Computed values

An O atom (bonded to 1 In, 1 Ga and 2 Zn; 2.56 Å from the defect) at an O vacancy (charge +2; the missing O was bonded to 2 Ga and 2 Zn; nearest metals Ga at 2.1 Å, Zn at 2.2 Å, Zn at 2.3 Å, Ga at 2.3 Å and In at 3.4 Å) in amorphous InGaZnO4 (cooled at 3 K/ps) was studied in LAK on r2SCAN geometries (remark: such values missed their lab check; a learned potential made the glass), where its quadrupole coupling C_Q of ¹⁷O equals -3.64 MHz.